DFT results

F/AlN(0001) at θ = 0.75 F per surface Al, surface F atom (bonded to Al; 0.1 Å below the adsorbate-free surface's top heavy atom; one of 4 alike) beside intact adsorbed TiCl4, adsorbed at an areal density of 1.00/nm²
functional: r2SCAN on r2SCAN+rVV10 geometries
remark: the slab has an unscreened polarization field; a bond of the surface opens
Q_Bader of F (ground state): -0.85 e
Q_Bader of F (final state, incl. core-hole charge): -0.01 e
difference between the highest and lowest initial-state F 1s shifts of like atoms: 0.21 eV

buckled-dimer Si0.5Ge0.5(100)p(2×2) surface without adsorbates, F atom (bonded to Si of the surface; F-surface Si 1.60 Å; one of 2 alike) of reacted ClF3 (split into Cl (on Ge) and 3 × F (on Si)), adsorbed at an areal density of 0.82/nm²
functional: r2SCAN on r2SCAN+rVV10 geometries
remark: one random arrangement of the alloy; other products may be lower
Q_Bader of F (ground state): -0.85 e
Q_Bader of F (final state, incl. core-hole charge): -0.05 e
number of electrons gained by the adsorbate on core-hole formation from Bader analysis, which overestimates the charge transfer: 0.15
difference between the highest and lowest initial-state F 1s shifts of like atoms: 0.15 eV

Nb4N3 (I4/mmm), interstitial F atom (F_{i}), another low-energy site, F with 6 Nb and 12 N neighbors, 2.07 Å from the nearest ideal Nb lattice position
functional: r2SCAN
q_Bader(F): -0.87 e
volume of the F atom's Bader basin: 10.0 Å3

bare (010) surface of NiSi (space group Pnma, b < a and b < c), F atom (in F4Ta; bonded to Ta, and to Si of the surface) of reacted TaF5 (split into F4Ta (on Si) and F (on Si)), adsorbed at an areal density of 0.89/nm²
functional: r2SCAN on r2SCAN+rVV10 geometries
remark: the thin slab distorts; the surface is metastable, as it has a lower form; other products may be lower
Q_Bader of F (ground state): -0.86 e
Q_Bader of F (final state, incl. core-hole charge): -0.12 e
number of electrons gained by the adsorbate on core-hole formation from Bader analysis, which overestimates the charge transfer: 0.52

hafnon (HfSiO4), substitutional F impurity at the O site paired with a vacant O site (F_{O}–Va_{O}), charge +3, atom: F with 2 Hf at 2.09 to 2.20 Å and 2 O at 2.40 to 2.53 Å, part of the defect
functional: r2SCAN
QTAIM atomic charge of F in the ground state: -0.76 e

amorphous HfO2 with 6.7 F per nm², F atom (bonded to Hf of the surface; one of 2 alike) of reacted NF3 (split into NO (with O from the slab, with no bond to the surface) and 3 × F (on Hf)), coverage 0.84 per nm²
functional: r2SCAN on r2SCAN+rVV10 geometries
remark: one small patch, and a learned potential made the glass; the surface is metastable, as it has a lower form; other products may be lower
Q_Bader of F (ground state): -0.69 e
Q_Bader of F (final state, incl. core-hole charge): 0.01 e
number of electrons gained by the adsorbate on core-hole formation from Bader analysis, which overestimates the charge transfer: 0.29
difference between the highest and lowest initial-state F 1s shifts of like atoms: 0.30 eV

Co (P63/mmc), cleavage through a sheet of interstitial F in the (0001) plane, 4.78 F per nm² or 1 per 4 primitive cells of the plane, neutral cell, cut between atomic planes 1.98 Å apart, with F in the crystal before cleaving
functional: PBEsol
q_Bader(F): -0.79 e
minimum F-Co distance: 1.997 Å
μ(F): 0.12 Bohr magnetons
out-of-plane expansion at the sheet: 0.46 Å

hydroxylated (-111) face of monoclinic-phase ZrO2 bearing 4.5 bridging OH groups per square nanometer, F atom (bonded to Si; accepting an H bond from O) of intact adsorbed SiF4, adsorbed at an areal density of 0.75/nm²
functional: r2SCAN on r2SCAN+rVV10 geometries
remark: a bond of the surface opens
Q_Bader of F (ground state): -0.85 e
Q_Bader of F (final state, incl. core-hole charge): -0.03 e
number of electrons gained by the adsorbate on core-hole formation from Bader analysis, which overestimates the charge transfer: 0.16